First-principles data

low-density a-InGaZnO<sub>4</sub> (ρ = 4.75 g/cm³), O atom (bonded to 3 In and 1 Ga; to 2 In and 1 Ga without the defect; 3.36 Å from the defect) at an O vacancy (charge 0; the missing O was bonded to 3 In; nearest metals In at 1.9 Å, In at 2.1 Å, In at 2.4 Å, Ga at 3.3 Å and Ga at 3.6 Å) by LAK on r2SCAN geometries (remark: such values missed their lab check; a learned potential made the glass) → ¹⁷O QCC (C_Q) 3.14 MHz